Ti3FeAs2 [Pmc21, orthorhombic] was studied in DFT (r2SCAN), where its enthalpy of formation equals -0.81 eV/atom.
Within hybrid DFT (HSE06), cubic Lu2Ge2O7 is found to have an enthalpy of formation of -2.68 eV/atom.
Sc2Ni3Si [P63/mmc, hexagonal] was studied in DFT (r2SCAN), where its net spin moment equals 0.00 Bohr magnetons per atom.
Within DFT (r2SCAN), rock-salt HfC [Fm-3m, cubic] is found to have a surface energy of the most stable facet and termination of 1.87 J m-2 and a work function Φ for the most stable facet and termination of 4.10 eV.
perovskite YGaO3 [Pnma] was studied in DFT (r2SCAN), where its net spin moment equals 0.00 Bohr magnetons per atom.
Within DFT (r2SCAN), the (100) surface of Fe3Co4Ge [P4/mmm] is found to have a surface energy per unit area of 2.33 J m-2.
Within DFT (r2SCAN), Dy3Ni2B2N3 [I4/mmm, tetragonal] (remark: 4f moments left out) is found to have a net spin moment of 0.00 Bohr magnetons per atom.
Within DFT (r2SCAN), a (10-1) slab of AlB15As8P8 [C2, monoclinic] is found to have a surface energy per unit area of 1.75 J m-2.
SrWN3 [P21/c] was studied in the study of doping limits (r2SCAN, against HSE06's band edges), where its E_F − E_V at the p-type doping limit equals 0.56 eV and its E_C − E_F at the n-type doping limit equals -0.19 eV.
TaWS4 [Pmmn, orthorhombic] was studied in r2SCAN+rVV10, where its net spin moment equals 0.00 Bohr magnetons per atom.
A (10-10) slab of Mg2Al7 [P-31m, trigonal] was studied in DFT (PBEsol), where its surface energy per unit area equals 0.94 J m-2.
A (210) slab of TaIrSi [Pnma, orthorhombic] was studied in BEEF-vdW, on RPBE's structures, where its CO adsorption energy (BEEF-vdW) equals -1.71 eV.
Li2Tl2SnTe4 [Fmm2, orthorhombic] was studied in r2SCAN+rVV10, where its enthalpy of formation equals -0.58 eV/atom.
Fe2Ga2Se5 [C2/m] was studied in hybrid DFT (HSE06), where its calculated bandgap energy equals 1.01 eV.
Within hybrid DFT (HSE06), Zn2P2Se6 [C2/m, monoclinic] is found to have a calculated E_g (direct) of 2.55 eV and a calculated E_g (with SOC) of 2.17 eV.
calcite-type VBO3 [R-3c, rhombohedral] was studied in r2SCAN+U, where its enthalpy of formation equals -2.64 eV/atom.